First-principles data

DFT (PBEsol) predicts that Zr2AlIn [I4/mmm] has an electronic density of states near the Fermi level (within about 0.2 eV) of 0.697 states/eV per atom, an average Fermi velocity of 4.303 10⁵ m/s, a Hill-averaged shear modulus G_H of 52.47 GPa, a Hill-averaged Young's modulus of 135.5 GPa, a stiffness matrix element C11 of 145.1 GPa and a stiffness matrix element C12 of 91.39 GPa.
HSE06 hybrid DFT predicts that NbPt2 [I4/mmm] has an electronic density of states near the Fermi level (within about 0.2 eV) of 0.341 states/eV per atom and an average Fermi velocity of 6.159 10⁵ m/s.
HSE06 hybrid DFT gives In2SnSTe2 [P3m1] an electronic density of states near the Fermi level (within about 0.2 eV) of 0.057 states/eV per atom.
BEEF-vdW gives NbPt [P4/mmm] (in the NbRh lattice) an electronic density of states near the Fermi level (within about 0.2 eV) of 0.784 states/eV per atom and an average Fermi velocity of 5.478 10⁵ m/s.
TM predicts that Ni3In2Ge [P6/mmm] (biaxial ε_∥ = -2.4%, (11-20) plane) has an electronic density of states near the Fermi level (within about 0.2 eV) of 0.537 states/eV per atom.
r2SCAN+SOC gives ZrCu3S4 [P-43m] (remark: doubtful: the average over energy may be far from the value at the Fermi level itself, and can even change the other way) an electronic density of states near the Fermi level (within about 0.2 eV) of 1.017 states/eV per atom.
DFT (PBEsol) predicts that SrPd2P4 [I4/mmm] has an electronic density of states near the Fermi level (within about 0.2 eV) of 0.179 states/eV per atom, a Hill-averaged shear modulus G_H of 35.50 GPa, a Hill-averaged Young's modulus of 95.75 GPa, a stiffness matrix element C11 of 189.3 GPa, a stiffness matrix element C12 of 51.77 GPa and a stiffness matrix element C13 of 78.14 GPa.
OFR2 predicts that MgGeN2 [P63/mmc] (in the FeGeN2 lattice) has an electronic density of states near the Fermi level (within about 0.2 eV) of 0.645 states/eV per atom.